[PBEsol ΔSCF on r2SCAN+rVV10 geometries] bare Rh(111) surface, surface Rh atom (bonded to 9 Rh, and to O of the adsorbate; 0.1 Å above the adsorbate-free surface's top heavy atom) beside intact adsorbed AlMe2(OiPr), coverage 1.01 per nm² (remark: its lab check passed, but had no case like this; partly dissociated, with a bond stretched by over 18%; at best metastable, as a reacted form is lower): core-level Rh 3d5/2 binding energy (from the Fermi level, calibrated to one measured line) = 307.15 eV, core-level Rh 3d5/2 binding-energy shift (relative to the substrate's own line) = -0.07 eV